Computed values

W on Si's site in 4H-SiC (P63mc) (4H polytype, quasi-cubic (k) Si site, charge +1, 1 unpaired electron, no free-carrier scattering, 1e20 defects/cm³) was studied in r2SCAN + T-matrix and Boltzmann transport (remark: this method missed its lab check on dopants that give free carriers; the defect's scattering is probably a little low; leaves out scattering by the defect's spin or reorientation; rough, as its electronic state depends on the k-points), where its lattice thermal conductivity perpendicular to the c axis at 300 K equals 124 W/(m·K) and its lattice thermal conductivity along the c axis at 300 K equals 111 W/(m·K).